Computed values

Calculations on the reaction Mo((CH3)3CN)2Cl2* → Mo((CH3)3CN)Cl2* + (CH3)3CN* on Mo(110) precovered with 5.7 CH3 per nm² (A = 1.75 nm²) with optB88-vdW//rev-vdW-DF2 (remark: the same calculation in rev-vdW-DF2 missed its lab check on clean surfaces' barriers; the barrier may be too high, as the path starts above the reactants' lowest state) yield a transition-state energy relative to the gas-phase reactant of -1.87 eV and a transition-state destabilisation relative to the clean surface, both energies referenced to the gas (positive = less stable) of 3.22 eV.
With RPBE//rev-vdW-DF2, we obtain for the surface reaction CH3OH_ads → CH2OH_ads + H_ads on Ru(0001) with 2.0 × 10¹⁴ cm⁻² of preadsorbed CH2CHCHCH2 (A = 1.02 nm²) (remark: any barrier to entering the layer is left out) a transition-state energy relative to the gas-phase reactant of 1.06 eV.
With r2SCAN+rVV10//rev-vdW-DF2, we obtain for the bond-breaking step N2H4* → NH2NH* + hydrogen adatom on rhodium (111) with a preadsorbed PF3 density of 3.0 nm⁻² (A = 1.01 nm²) (remark: the same calculation in rev-vdW-DF2 missed its lab check on clean surfaces' barriers; any barrier to entering the layer is left out; the slab's lower magnetic state isn't used) a transition-state energy relative to the gas-phase reactant of -1.01 eV.